Calculated properties

| Compound | Space group | Theory | Result |
|---|---|---|---|
| Pt12Sn3Ta | #123 | r2SCAN | interband ε2 (3 eV) 22; interband ε2 (5 eV) 8.9 |
| AlCa2Zn3 | #69 | r2SCAN | interband ε2 (3 eV) 4.5; interband ε2 (5 eV) 5.0 |
| La2RhSn8 | #123 | r2SCAN | interband ε2 (3 eV) 15; interband ε2 (5 eV) 6.6 |
| MnNa2O6Os | #87 | r²SCAN+U | interband ε2 (0.5 eV) 3.3; interband ε2 (0.75 eV) 3.2; interband ε2 (1 eV) 2.5; interband ε2 (1.25 eV) 1.8; interband ε2 (1.5 eV) 2.1; interband ε2 (2 eV) 4.6 |
| AgTe3 | #139 | r²SCAN+rVV10 | interband ε2 (3 eV) 5.6; interband ε2 (5 eV) 3.5 |
| CuPaPt | #194 | r2SCAN | interband ε2 (3 eV) 21; interband ε2 (5 eV) 11 |
| Al7Pd2Y3 | #166 | r2SCAN | interband ε2 (0.5 eV) 64; interband ε2 (0.75 eV) 35; interband ε2 (1 eV) 24; interband ε2 (1.25 eV) 17; interband ε2 (1.5 eV) 15; interband ε2 (2 eV) 19 |
| C2CuSnZr4 | #187 | r2SCAN | interband ε2 (0.5 eV) 63; interband ε2 (0.75 eV) 38; interband ε2 (1 eV) 38; interband ε2 (1.25 eV) 28; interband ε2 (1.5 eV) 16; interband ε2 (2 eV) 17 |